First-principles data

Task: estimate the HSE06 hybrid DFT result for Ag on Si's site in β-Si3N4 (P63/m) (charge 0, spin 3/2, about Cs symmetry, nucleus: N with 2 Si at 1.73 Å and 1 Ag at 1.97 Å, with the most spin).
Answer: isotropic ¹⁴N hyperfine coupling a 17.5 MHz, axial ¹⁴N hyperfine coupling b (A∥ = a + 2b) -6.77 MHz, quadrupole coupling eQVzz/h of ¹⁴N -1.27 MHz, field-gradient asymmetry η 0.70, net spin on the atom (in its Voronoi cell) 0.758 electrons and net s spin on the atom (in its PAW sphere) 0.028 electrons

Task: estimate the PW6B95-D3(BJ)//ωB97X-D3(BJ) result for the product complex of the gas-phase ligand exchange TaF5 + Ga(CH3)3 → Ta(CH3)F4 + Ga(CH3)2F (singlet) (remark: not checked against measurements).
Answer: enthalpy at 298 K relative to the separated reactants -94.7 kJ/mol

Q: What does r2SCAN on r2SCAN+rVV10 geometries give for a surface Zr atom (bonded to 6 O, and to Cl of the adsorbate; 1.5 Å below the adsorbate-free surface's top heavy atom; one of 2 alike) beside intact adsorbed MoOCl4 on hydroxylated monoclinic ZrO2 (-111) facet with 4.5 μ-OH groups per nm² (coverage 0.75 per nm²) (remark: a bond of the surface opens)?
A: The Bader charge of Zr (ground state) is 2.63 e, the Bader charge of Zr (with the core hole, counting its charge) is 2.67 e and the range of the initial-state Zr 3d5/2 shifts over the like atoms (highest less lowest) is 0.25 eV.

Task: estimate the BEEF-vdW on rev-vdW-DF2 geometries result for an ordered monolayer of the carboxylic acid C12H22O2 (R-COOH → RCOO* + H*, R = undec-10-enyl, H* on a surface anion) on bare anatase TiO2(101) (3.45 molecules per nm², 2 per cell) (remark: not checked against measurements).
Answer: reaction energy per molecule (from the uncoated surface and the gas, negative if favourable) -1.63 eV

Q: What does r2SCAN+rVV10 give for the band of the symmetric Si-Cl stretch of Cl bonded to Si (one mode per cell) at the reacting site after the step O-SiMe3* + Si2Cl6 → O-Si(SiCl3)Cl2* + SiMe3Cl (earlier: SiMe3(NMe2) binds at O-H and loses NMe2 as HNMe2; SiCl3 = trichlorosilyl) on α-cristobalite SiO2(101) surface with 4.9 single silanol groups per nm² (1.6 nm² cell) (remark: the product may have lower forms)?
A: The mean length of the stretching bonds is 2.043 Å and the Cartesian force constant between the bond's two atoms (along the bond) is 15.0 eV/Å².

Task: estimate the optB88-vdW//rev-vdW-DF2 result for the NH2 adlayer on the Al-terminated Ni2Al3(10-11) surface (1.21 nm² cell) (remark: not checked against measurements; the surface itself rearranges; at best metastable in rev-vdW-DF2; may be far too high, as forms that rebuild the surface were set aside).
Answer: mean formation energy per adsorbate (14.1 per nm², against NH3(g) and H2(g)) -0.58 eV

Q: What does HISS give for substitutional N on an O site with added H near the amorphous Al2O3/amorphous InGaZnO4 interface (0.6 Å into the amorphous InGaZnO4 from interface 2) (remark: one site in one model; includes a wider rearrangement of the stack; an unsure charge correction; its depth differs with its charge; the passivant doesn't stay bonded at the defect; not checked against measurements)?
A: The binding energy (positive if bound) relative to a free H atom (charge +5 before and after) is 3.35 eV, the binding energy (positive if bound) relative to a free H atom (charge +4 before and after) is 3.74 eV, the binding energy (positive if bound) relative to a free H atom (Fermi level at the VBM of amorphous InGaZnO4) is 5.74 eV and the binding energy (positive if bound) relative to a free H atom (Fermi level at mid-gap of amorphous InGaZnO4) is 3.97 eV.

Task: estimate the r2SCAN meta-GGA result for an ordered alloy formed by replacing 1 out of every 8 Ti atoms with Mn in TiN (Fm-3m) (neutral Ti7MnN8 cell of symmetry Fm-3m, in tension along [100], other stresses relaxed).
Answer: strain energy (at 15% tensile strain) 183.7 meV/atom, strain energy (at 17.5% tensile strain) 227.1 meV/atom and strain energy (at 20% tensile strain) 269.3 meV/atom

Q: What does harmonic transition-state theory on r2SCAN+rVV10//rev-vdW-DF2 give for the reaction Ru(Me-amd)2(CO)2* → Ru(CH3NC(CH3)NCH2)(Me-amd)(CO)2* + H* on Ru(10-15) precovered with 1.8 Me-amd per nm² (1.69 nm² cell, Me-amd: N,N'-dimethylacetamidinate) (remark: the same calculation in rev-vdW-DF2 missed its lab check on clean surfaces' barriers; may be too fast, as any rise to the separated fragments isn't counted)?
A: The log10 of the forward rate constant in s⁻¹ (200 °C) is 6.8, the log10 of the forward rate constant in s⁻¹ (300 °C) is 8.0, the log10 of the forward rate constant in s⁻¹ (400 °C) is 8.8 and the log10 of the reaction probability per collision from the gas (300 °C, if the layer doesn't block it) is 0.0.

Task: estimate the PW6B95-D3(BJ)//ωB97X-D3(BJ) result for the gas-phase ligand exchange RhHF5 + SiH4 → RhH2F4 + SiH3F (remark: not checked against measurements; a species has a lower, rearranged form; a species is a high-lying quartet, not what would really form).
Answer: reaction enthalpy at 298 K -190.3 kJ/mol

Q: What does r2SCAN on HSE06 geometries give for Ga on Hf's site next to N on O's site in HfZrO4 (Pc) (polar orthorhombic phase, Hf and Zr in alternate (001) planes, charge +1, spin 1/2, on the O site with 2 Hf and 1 Zr at a mean 2.11 Å, about C1 symmetry, nucleus: O with 2 Zr at 2.03 to 2.16 Å and 1 Hf at 2.10 Å, 2.61 Å from the atom with the most spin)?
A: The quadrupole coupling eQVzz/h of ¹⁷O is 1.56 MHz and the net spin on the atom (in its Voronoi cell) is 0.034 electrons.

Task: estimate the HSE06 hybrid DFT result for the V_O-V_Hf associate in monoclinic HfO2 (on the O site with 3 Hf neighbours at a mean 2.08 Å, net spin 2 μB at charge +2 and 1 μB at charge +1) (remark: such values missed their lab check).
Answer: effective phonon energy (charge +2, along the +2/+1 configuration coordinate) 28 meV, relaxation energy (charge +1, from the geometry of charge +2) 1.53 eV, Huang Rhys factor (charge +1, from the geometry of charge +2) 41, effective phonon energy (charge +1, along the +2/+1 configuration coordinate) 33 meV and emission width at 0 K (electron capture at charge +2) 0.61 eV

Q: What does r2SCAN on r2SCAN+rVV10 geometries give for an isolated slab with 6 metal-atom layers built from bulk ferroelectric Pca21 ZrO2 in the (001) orientation (polar axis c, 1×2 cell, with 2 × (OH⁻ added on the positive face and H⁺ added on the negative face), doped with 1 Sn for Zr per 53 Å² cell, dopants in the outermost cation layer at the polarization's positive face) (remark: not checked against measurements)?
A: The solution energy (taking up rutile SnO2 and giving off monoclinic ZrO2) is -0.060 eV per Sn.

Task: estimate the transition-state theory with Eckart tunneling on ωB97M-V//ωB97X-D3(BJ) result for the gas-phase protolysis Ga(CH3)3 + HBr → Ga(CH3)2Br + CH4 (remark: this method missed its lab check on rates).
Answer: log10 of the reaction probability per collision (100 °C, high-pressure limit) -6.2, log10 of the reaction probability per collision (200 °C, high-pressure limit) -5.7, log10 of the reaction probability per collision (300 °C, high-pressure limit) -5.3 and log10 of the reaction probability per collision (400 °C, high-pressure limit) -5.0

Q: What does HISS give for an O vacancy with 2 added F near the a-HfO2/a-SiO2 interface (model 2) (0.3 Å into the amorphous HfO2 from interface 1) (remark: one site in one model; a lower structure may be missing; not checked against measurements)?
A: The binding energy (positive if bound) relative to 2 free F atoms (Fermi level at the VBM of amorphous HfO2) is 3.15 eV and the binding energy (positive if bound) relative to 2 free F atoms (Fermi level at mid-gap of amorphous HfO2) is 9.51 eV.

Task: estimate the HSE06 on r2SCAN geometries result for a Ga atom (bonded to 4 O; 3.78 Å from the defect) at an O vacancy holding one H (charge +1; as H on metal; the missing O was bonded to 2 In, 1 Ga and 1 Zn; nearest metals Zn at 2.0 Å, In at 2.2 Å, In at 2.3 Å, Ga at 2.5 Å and In at 3.3 Å) in amorphous In-Ga-Zn oxide (In:Ga:Zn = 1:2:1) (remark: such values missed their lab check; a learned potential made the glass).
Answer: quadrupole coupling C_Q of ⁷¹Ga 14.1 MHz

Q: What does r2SCAN meta-GGA give for a Si vacancy with added 3 H near the interface of nitrided SiO2 on 4H-SiC(11-20) (2.2 Å into the 4H-SiC from interface 1) (remark: one site in one model; the defect moves or rebonds away from this site; not checked against measurements)?
A: The binding energy (positive if bound) relative to 3 free H atoms (Fermi level at the VBM of 4H-SiC) is 9.97 eV.

Q: What does optB88-vdW//rev-vdW-DF2 give for the reaction Sc(Me-amd)3* → Sc(CH3NC(CH3)NCH2)(Me-amd)2* + H* on Al/Sc-terminated Al3Sc(111) precovered with 6.9 CH3 per nm² (2.03 nm² cell, Me-amd: N,N'-dimethylacetamidinate) (remark: the same calculation in rev-vdW-DF2 missed its lab check on clean surfaces' barriers)?
A: The activation barrier from the adsorbed reactant is 1.52 eV and the energy of the transition state relative to the gas-phase reactant is 0.29 eV.

Task: estimate the HSE06 on r2SCAN geometries result for a Ga atom (bonded to 4 O; 3.99 Å from the defect) at an O vacancy holding one H (charge -1; as H on metal; the missing O was bonded to 2 Ga and 1 Zn; nearest metals Ga at 1.6 Å, Ga at 1.6 Å, Zn at 2.3 Å, Ga at 2.9 Å and Ga at 3.1 Å) in amorphous Ga-Zn oxide (Ga:Zn = 5:1) (remark: such values missed their lab check; a learned potential made the glass; metals trap two of the electrons).
Answer: quadrupole coupling C_Q of ⁷¹Ga -16.1 MHz

Q: What does optB86b-vdW on r2SCAN geometries give for Ir migration by the interstitial mechanism in TiSi2 (Cmcm) (axes a < c < b) (remark: not checked against measurements)?
A: The migration barrier (within the (010) plane) is 3.12 eV, the upper bound on the migration barrier (in all three dimensions) is 4.05 eV and the solution energy at the highest saddle (against bulk Ir) is 3.95 eV.

Q: What does PW6B95-D3(BJ)//ωB97X-D3(BJ) give for the pre-reaction complex of the gas-phase insertion TiF4 + SiHCl → Ti(SiHClF)F3 (singlet) (remark: not checked against measurements)?
A: The enthalpy at 298 K relative to the separated reactants is -51.4 kJ/mol.

Q: What does r2SCAN on r2SCAN+rVV10 geometries give for a surface Ga atom (bonded to 5 O, and to F of the adsorbate; 1.6 Å below the adsorbate-free surface's top heavy atom) beside reacted NF3 (split into NO (with O from the slab, with no bond to the surface) and 3 × F (on Ga)) on bare β-Ga2O3(010) (coverage 0.73 per nm²) (remark: the surface is metastable, as it has a lower form; other products may be lower)?
A: The Bader charge of Ga (ground state) is 2.00 e and the Bader charge of Ga (with the core hole, counting its charge) is 2.39 e.

Q: What does r2SCAN with HSE06 band edges give for Ar_i in MgZn3Se4 (P-43m) (an ordered alloy) (remark: the carriers may be the host's own; a lower state may be missing; the guest may have taken a host atom's site; the host's gap may be too narrow)?
A: The transition level above valence band (+2/0) is 0.69 eV and the transition level below conduction band (+2/0) is 1.95 eV.

Q: What does TASK on r2SCAN+rVV10 geometries give for a zero-bias MIM junction of FE HfO2(001) (Pca2_1) with W(110) on both sides (8 cation planes thick, bcc W strained to fit the film, abrupt single-domain model, polarization counted from cubic fluorite, with 1/2 H added for each outermost cation at its top interface, polarized toward the top interface) (remark: not checked against measurements)?
A: The out-of-plane electric field in the film (negative if it opposes the polarization) is 2.0 MV/cm.